Computed values

ZrVCrGa (F-43m) | r²SCAN+rVV10 | magnetic moment per atom: 0.0 μB/atom